First-principles data

Crystal, Case, Functional, Remark, Result
gas-phase reaction Mo(iPr)Cl5 → MoCl5 + iPr, -, a collision-limit estimate on ωB97M-V//PBE0-D3(BJ), "not checked against measurements; unsure, as CCSD(T) disagrees; at the collision or kT/h limit", log10 of an upper bound on the high-pressure rate constant in s⁻¹ (200 °C) 13.0; log10 of an upper bound on the high-pressure rate constant in s⁻¹ (300 °C) 13.1
gas-phase reaction [AlCl2(SMe)]2 → 2 AlCl2(SMe), -, a collision-limit estimate on PBE0-D3(BJ), not checked against measurements, log10 of an upper bound on the high-pressure rate constant in s⁻¹ (200 °C) -4.0; log10 of an upper bound on the high-pressure rate constant in s⁻¹ (300 °C) 0.1; log10 of an upper bound on the high-pressure rate constant in s⁻¹ (400 °C) 3.0
the gas-phase reaction SiCl3(Me-amd) → SiCl2(Me-amd) + Cl, "Me-amd: N,N'-dimethylacetamidinato", a collision-limit estimate on ωB97M-V//PBE0-D3(BJ), not checked against measurements, log10 of an upper bound on the high-pressure rate constant in s⁻¹ (200 °C) -32.7; log10 of an upper bound on the high-pressure rate constant in s⁻¹ (300 °C) -23.9; log10 of an upper bound on the high-pressure rate constant in s⁻¹ (400 °C) -17.8
the gas-phase reaction AlH2(NMe2) → AlH(NMe2) + H, -, a collision-limit estimate on PBE0-D3(BJ), not checked against measurements, log10 of an upper bound on the high-pressure rate constant in s⁻¹ (200 °C) -20.4; log10 of an upper bound on the high-pressure rate constant in s⁻¹ (300 °C) -13.8; log10 of an upper bound on the high-pressure rate constant in s⁻¹ (400 °C) -9.3